DFT results

| Crystal | Space group | Functional | Remark | Density of states within about 0.4 eV of the Fermi level [states/eV per atom] |
|---|---|---|---|---|
| AlB$_5$As$_6$ | Amm2 | DFT (LDA) | doubtful | 0.074 |